First-principles data

At the RPBE on r²SCAN geometries level, Ca on Hf's site in HfC [Fm-3m] (remark: not checked against measurements) shows a Ca impurity formation energy, referenced to bulk Ca and bulk Hf of 4.43 eV.
At the harmonic transition-state theory on r²SCAN+rVV10//rev-vdW-DF2 level, RhCl(PF₃)₂(a) → RhCl(PF₃)(a) + PF₃(a) on oxygen-precovered rhodium (211) at 7.9 O nm⁻² (A = 1.78 nm²) (remark: the same calculation in rev-vdW-DF2 missed its lab check on clean surfaces' barriers; the barrier may be far too high, as the path may not begin at the reactant's lowest pose; the layer rearranges into a higher form than its reference, and a lower one may exist; the slab's lower magnetic state isn't used; may be too fast, as any rise to the separated fragments isn't counted) shows a log10 of the unblocked reaction probability per gas-surface encounter at 300 °C (no blocking by the layer) of 0.0.
According to DFT (r2SCAN), InN (space group P63mc) with 2.78% Se occupancy of the N sites (8.9×10²⁰ Se atoms per cm³) (neutral dopants on a regular lattice, r2SCAN cell of the dopant-free crystal, SOC off) (remark: not checked against measurements) has a Fermi energy referenced to the CBM (RBA, dopant-free host, same electron density) of 1.582 eV and a rigid-band DOS at EF of the host at the same n-type carrier concentration of 1.7e+21 per eV per cm³.
According to optB88-vdW//rev-vdW-DF2, Ir(CH₂CHCH₂)₃* → Ir(CH₂CHCH₂)₂(CH₂CHCH)* + H* on Ir(211) precovered with 5.5 H/nm² (A = 1.82 nm²) (remark: the same calculation in rev-vdW-DF2 missed its lab check on clean surfaces' barriers; the barrier may be too high, as the path starts above the reactants' lowest state; any barrier to entering the layer is left out) has an ETS relative to the gas-phase reactant of -2.75 eV.
At the r²SCAN on HSE06 geometries level, a complex of a silicon-on-carbon antisite defect and interstitial oxygen in 4H-silicon carbide (4H polytype, charge +1, spin 1/2, on the quasi-cubic site of C, about C1 symmetry, nucleus: Si with 4 C at 1.87 to 1.89 Å, 4.63 Å from the atom with the most spin) (remark: this charge is never the stable one; the isotropic part lacks core polarization) shows a ²⁹Si isotropic hyperfine coupling constant of -55.7 MHz and an axial component b of the ²⁹Si hyperfine tensor (A∥ = a + 2b) of -7.21 MHz.
At the DFT (r2SCAN) level, Pt on Ti's site in tetragonal SrTiO3 [I4/mcm] (net spin 1 μB at charge +1 and 0 μB at charge 0) (remark: depends on the cell's size; may include a distortion of the host itself; such values missed their lab check) shows an effective phonon frequency ħΩ for charge state +1 in the +1/0 configuration coordinate diagram of 37 meV, an E(q = 0, Req of q = +1) − E(q = 0, Req of q = 0) of 0.70 eV, a Huang-Rhys parameter for charge state 0, from the relaxed geometry of charge state +1 of 13, an effective phonon frequency ħΩ for charge state 0 in the +1/0 configuration coordinate diagram of 41 meV and a full width at half maximum of the emission band at 0 K for electron capture at charge +1 of 0.49 eV.
At the r²SCAN-D4/SMD//B3LYP-D4 level, HF₂⁻-mediated Si–O bond scission in aqueous SiF₃-OZr(OH)₃ (a molecular model of zirconium silicate) (3 additional explicit H₂O, etchant at 1 mol L⁻¹, associative reaction path) (remark: this method missed its lab check; the metal has fewer neighbors than in many solids, so may react far more easily than its film; the metal may hold too few waters; forms with a further bridge, which can be much lower, were left out) shows a Δ‡G at 25 °C (greatest increase from the reactants or any preceding local minimum) of 53.2 kJ/mol and a decadic logarithm of the Eyring–Polanyi rate per bond in s⁻¹ at 25 °C with etchant at 1 mol dm⁻³ of 3.5.
According to hybrid DFT (HSE06), a complex of a germanium-on-lanthanum substitution and a nitrogen-on-oxygen substitution in hexagonal lanthanum oxide [P3̄m1, #164] (charge +3, spin 1/2, on the O site with 4 La at a mean 2.39 Å, about C1 symmetry, nucleus: La with 7 O at 2.32 to 2.85 Å and 1 N at 2.86 Å, 2.86 Å from the atom with the most spin) (remark: the isotropic part lacks core polarization) has a lanthanum-139 principal hyperfine constant closest to zero of -9.11 MHz, an intermediate-magnitude principal value of the HFC tensor A(¹³⁹La) of -16.7 MHz and a largest-magnitude principal value of the HFC tensor A(¹³⁹La) of -21.2 MHz.
According to r²SCAN+rVV10, a surface Al atom (bonded to 3 N, and to Cl of the adsorbate; level with the adsorbate-free surface's top heavy atom) beside intact adsorbed SiHCl3 on bare, unpassivated (101̄0) AlN (1.08 nm⁻² coverage) (remark: partly dissociated, with a bond stretched by over 18%; at best metastable, as a reacted form is lower) has a shortest Al–N bond of 1.80 Å, a longest Al–N bond length of 1.89 Å and an Al–Cl bond length to the adsorbate of 2.26 Å.
At the r²SCAN on HSE06 geometries level, Sc on Hf's site next to Ti on Hf's site in HfZrO4 [Pc] (polar orthorhombic phase, Hf and Zr in alternate (001) planes, charge 0, spin 1/2, about C1 symmetry, nucleus: Sc with 7 O at 2.10 to 2.32 Å, part of the defect, 2.16 Å from the atom with the most spin) (remark: transition-metal guests' couplings missed their lab check; a lower, rearranged state exists) shows a scandium-45 isotropic hyperfine constant of -16.7 MHz and an anisotropic hyperfine constant b of ⁴⁵Sc (A∥ = a + 2b) of 0.13 MHz.
At the r²SCAN molecular dynamics level, one impact of a neutral 50 eV Ar atom on Si(111) fully capped with H on top Si sites, 5.2 nm⁻² of which have been exchanged for F (incidence: normal, impact parameters: 1.28 Å (F, 1.6 Å above origin) and 1.25 Å (Si, 0.1 Å below origin), slab temperature: 0 K, depth origin: topmost host atom, positive downward) (remark: one trajectory, not a mean) shows a kinetic energy of the substrate at t = 27.3 fs of 9.00 eV, a kinetic energy of the substrate at t = 32.3 fs of 8.58 eV, a kinetic energy of the substrate at t = 60.4 fs of 13.11 eV, a kinetic energy of the substrate at t = 130.7 fs of 11.18 eV, a kinetic energy of the substrate at t = 351.2 fs of 9.68 eV and a kinetic energy of the substrate at t = 553.8 fs of 7.87 eV.
At the RPBE//rev-vdW-DF2 level, the reaction Ru(PhEt)(chd)* → Ru(cyclo[CH2CHCHCHCHCH])(PhEt)* + H* on Ru(10-15) precovered with 11.8 H per nm² (1.69 nm² cell, PhEt: ethylbenzene, chd: 1,3-cyclohexadiene) (remark: the barrier may be too low, as DFT didn't follow the whole path) shows a difference in gas-referenced transition-state energy between the covered and clean surfaces (covered − clean) of 2.22 eV.
At the r²SCAN on HSE06 geometries level, a complex of a gallium-on-magnesium substitution and a sodium-on-magnesium substitution in magnesium oxide (charge -1, spin 1/2, about C2v symmetry, nucleus: Na with 6 O at 2.21 to 2.23 Å, part of the defect, 2.89 Å from the atom with the most spin) (remark: this charge is never the stable one) shows a ²³Na quadrupolar coupling constant CQ of 0.49 MHz and a net spin within the atom's Voronoi cell of 0.001 electrons.
At the HISS level, Se on O's site in monoclinic ZrO2 [P21/c] (on the O site with 3 Zr neighbours at a mean 2.09 Å, net spin 1 μB at charge +1 and 0 μB at charge 0) (remark: it has rearranged away from the named sites; one charge is never the lowest (negative U); the host also self-traps holes; from an extrapolated curve; such barriers missed their lab check, and real ones can be far lower) shows a classical barrier to hole trapping by the defect in charge state 0, from configuration-coordinate curves of 0.78 eV.
According to optB88-vdW//rev-vdW-DF2, the reaction Al(CH3CH(CH2)CH3)3* → Al(CH3CH(CH2)CH3)2* + CH3CH(CH2)CH3* on Al-terminated θ-CuAl2(001) precovered with 1.6 hfac per nm² (1.83 nm² cell, hfac: hexafluoroacetylacetonate) (remark: the same calculation in rev-vdW-DF2 missed its lab check on clean surfaces' barriers; the surface itself rearranges; it may split as it lands; the barrier may be far too high, as the top wasn't joined to the reactant; no saddle, as the path falls straight to the products) has a top of the proposed energy profile, referenced to the adsorbed reactant of 0.44 eV.
According to hybrid DFT (HSE06), a rhenium-on-silicon substitution in beta-silicon nitride (charge +1, spin 1, about Cs symmetry, nucleus: Si with 4 N at 1.73 to 1.76 Å, 3.25 Å from the atom with the most spin, mean of 2 alike) (remark: the isotropic part lacks core polarization) has a ²⁹Si isotropic hyperfine coupling constant of -14.8 MHz and an axial component b of the ²⁹Si hyperfine tensor (A∥ = a + 2b) of -1.36 MHz.
According to r²SCAN molecular dynamics, the recoil ejection of HfCl4 from the surface of rearranged form of bare monoclinic HfO2(001), then modified (O replaced by 2 Cl: 5.7 per nm²) (kick along the outward normal to the group HfCl4 as a whole with ligands that it shared with its neighbours, which has 2 Hf-O and 3 Cl-Hf bonds to the surface and whose Hf lies 2.26 Å below the highest atom, 1.06 nm² cell at 0 K, one trajectory after a recoil of 6.713 eV) (remark: may be off, as the trajectory didn't conserve energy well) has an E_kin,⊥(HfCl₄) at t = 29.04 fs of 4.71 eV, an E_kin,⊥(HfCl₄) at t = 62.04 fs of 2.58 eV, an E_kin,⊥(HfCl₄) at t = 110.04 fs of 1.21 eV, an E_kin,⊥(HfCl₄) at t = 188.04 fs of 0.33 eV, an E_kin,⊥(HfCl₄) at t = 566.03 fs of 0.05 eV and an E_kin,⊥(HfCl₄) at t = 707.02 fs of 0.36 eV.
According to HSE06 on r²SCAN geometries, a Ga atom (neighbours O at 1.86, 1.90, 1.92, 1.97 and 1.99 Å; nearest metal Ga at 2.95 Å; 3.68 Å from the defect) at an O vacancy holding one H (charge 0; as H on metal; the missing O was bonded to 3 Ga; nearest metals Ga at 1.9 Å, Ga at 2.2 Å, Ga at 2.3 Å, Ga at 3.0 Å and Ga at 3.5 Å) in amorphous Ga2O3 (remark: not checked against measurements; a learned potential made the glass; this method's Ga and In couplings were 30 to 70% too small in two measured radicals; the isotropic part lacks core polarization; this form is never the stable one in HSE06) has a Fermi contact term of the ⁶⁹Ga nucleus of 34.9 MHz, a ⁶⁹Ga principal hyperfine coupling (smallest in magnitude) of 32.5 MHz, a ⁶⁹Ga hyperfine principal value (intermediate in magnitude) of 33.1 MHz and a gallium-69 principal hyperfine parameter A of largest magnitude of 39.0 MHz.
At the RPBE level, the aluminum (111) surface with a quarter of its top-layer atoms replaced by molybdenum (remark: the added element's arrangement is assumed) shows a workfunction of 4.0 eV.
According to DFT (r2SCAN), gallium nitride [F4̄3m, #216] (under [110] uniaxial tensile stress) has a frequency of the softest non-translational phonon mode in a small supercell under 22.5% tensile strain (negative values denote imaginary modes) of 3.51 THz.
At the RPBE level, a 3-atom Sn cluster on bare C54-TiSi2(001) (unreacted with the surface) (remark: the same calculation in r2SCAN+rVV10 missed its lab check; rests on an intact structure that is metastable against reacting with the surface; the thin slab distorts; the surface is metastable, as it has a lower form) shows a total energy difference, heaped or upright configuration minus flat-lying configuration of 1.88 eV.
According to DFT (r2SCAN), an In atom (bonded to 6 O at 2.09 to 2.37 Å) in amorphous indium gallium zinc oxide with an atomic ratio of In:Ga:Zn = 5:1:3 (pristine structure from quench run 5) (remark: such values missed their lab check, which had only other elements; a learned potential made the glass) has a ¹¹⁵In quadrupolar coupling constant C_Q of -271 MHz and an electric-field-gradient (EFG) asymmetry η of 0.24.
At the HSE06 ΔSCF on r²SCAN geometries level, an O atom (of a hydroxyl; neighbours In at 2.13 Å (which has 6 O), Ga at 2.20 Å (5 O), In at 2.25 Å (6 O); H at 0.974 Å; 0.97 Å from the defect) at interstitial H (charge +1; as a hydroxyl; nearest metals Ga at 2.2 Å, In at 2.6 Å, In at 2.6 Å, In at 2.7 Å and In at 2.7 Å) in amorphous indium-gallium oxide (3:1 In:Ga) (remark: a learned potential made the glass; without the cell's charged background, about 0.2 eV higher per unit of positive charge) shows an O 1s BE shift vs. mean O BE of the defect-free film of 1.83 eV.
At the PBEsol on HSE06 geometries level, interstitial platinum in α-alumina (charge +1, spin 1/2, about C1 symmetry, nucleus: O with 3 Al at 1.86 to 1.94 Å and 1 Pt at 2.02 Å, 2.02 Å from the atom with the most spin) shows an a_iso(¹⁷O) of -34.2 MHz, an A_dip(¹⁷O) (A∥ = A_iso + 2A_dip) of -16.4 MHz, a CQ(¹⁷O) of -4.46 MHz and a net spin within the atom's Voronoi cell of 0.094 electrons.